DFT results

- Fe2Al3Si3 in P21/c, at 600 K: r²SCAN median mean free path Λ of thermal energy carriers 18 nm, median heat-carrier speed 4.2 km/s, median lifetime of heat-carrying phonons 3.6 ps